DFT results

Compound	Symmetry	Case	Functional	Remark	Result
IrSnSe	P21/c	In atom occupying a Sn lattice site, 1 out of 12	r²SCAN	-	lattice parameter a 6.435 Å; lattice constant b 6.387 Å; lattice parameter c 6.462 Å; average bond length at the dopant site (4 nearest neighbors) 2.737 Å; relative variation of the volume per atom 0.102 %
PdSnSe4	P2/m	-	HSE06+D3(BJ)	-	calculated bandgap energy 0.00 eV
ScPt6In	P4/mmm	Al atom occupying an In lattice site, 1 out of 4	MACE-MPA-0 (machine-learned potential)	-	substitutional energy -1.15 eV
WMo9	P4/mmm	Ta substituting for W, 1 in 4	GGA-PBEsol	-	substitutional energy -0.55 eV
MgSnO2	Pmm2	Sb atom occupying a Sn lattice site (site 1 of 2), 1 out of 6	rVV10	doubtful	substitutional energy 1.43 eV
La2Pd2In	P4/mbm	(100) surface, 7.8 Å film	GGA-PBEsol	-	surface energy σ 1.27 J/m²
Cd4Zn3SeS6	C2	pair in the middle configuration	GGA-PBEsol	-	binding energy E_b of the defect pair (negative for attraction) 0.005 eV
TiMnS4	P2/m	sheet, 2 layers	r2SCAN+rVV10	-	net magnetic moment μ 0.50 μB/atom
RbGaBr6	P1	S atom occupying a Br lattice site (site 3 of 6), 1 out of 18	DD-r2SCANH	doubtful	calculated max. energy gap near E_F 4.100 eV
YBiO2I2	-	2D sheet	GGA-PBEsol	doubtful	ionization energy 6.19 eV
Ag2Mo2O7	P-1	Hg substituting for Ag (5-fold site), 1 in 8	SCAN+rVV10	-	max. atomic spin moment m_s 0.232 Bohr magnetons
Ag2SiTe3(010)	Cc	d_slab = 6.6 Å	r2SCAN+D3(BJ)-ATM	-	surface energy σ 0.37 J/m²
Cd8Se5Te3	P3m1	neutral Se vacancy defect (site 5 of 5), vs. pure elements, 48 atoms/cell	r2SCAN+rVV10	doubtful: it includes the strain energy of another functional's geometry	ΔE_f 3.26 eV
Y2IrPt3Al4	P-4m2	Ta substituting for Y, 1 in 8	HSE	-	substitutional energy 3.28 eV
Au3Sn	Cmcm	-	GGA-PBEsol	-	mean density of states in a window of roughly ±0.4 eV centred on E_F 0.397 states/eV per atom
Co3Al3Si4	Im-3m	-	GGA-PBEsol	-	mean density of states in a window of roughly ±0.4 eV centred on E_F 0.290 states/eV per atom
Mn2CoPtNi2Al2	P-4m2	neutral antisite Mn on the Co sublattice, cell size N_atoms = 32	GGA-PBEsol	doubtful	mean radial shift ⟨Δr⟩ of the defect's first neighbours (negative if inward) 0.006 Å; largest displacement magnitude among host-lattice atoms 0.070 Å
černýite (copper cadmium tin sulfide)	-	Pd atom occupying a Cu lattice site, 1 out of 8	r²SCAN	doubtful	net spin magnetisation per cell 0.407 Bohr magnetons; max. atomic spin moment m_s 0.183 Bohr magnetons
RuIr5	P4/mmm	(110) surface, 3.8 Å film	r²SCAN	-	surface energy σ 3.19 J/m²
In4N3As(11-20)	P3m1	d_slab = 9.2 Å	HSE	-	calculated bandgap energy 0.23 eV
MgVN2	R-3m	(11-20) surface, 5.8 Å film	r2SCAN+D3(BJ)-ATM	-	mean density of states in a window of roughly ±0.2 eV centred on E_F 0.211 states/eV per atom; spin polarization P close to the Fermi level 97.85 %; max. atomic spin moment m_s 0.870 Bohr magnetons
scheelite-type SrMoO4	I41/a	V substituting for Sr, 1 in 8	vdW-DF-cx	-	net spin magnetisation per cell 3 Bohr magnetons; max. atomic spin moment m_s 2.638 Bohr magnetons
K2TlAsCl6	R3	Sr substituting for K (site 1 of 2), 1 in 6	r²SCAN	-	calculated max. energy gap near E_F 1.957 eV; calculated energy gap between occupied and unoccupied states 0.000 eV
Cs3Ag3As2	R-3m	-	PBEsol+D3(BJ)	doubtful	effective mass of electrons 0.51 m_0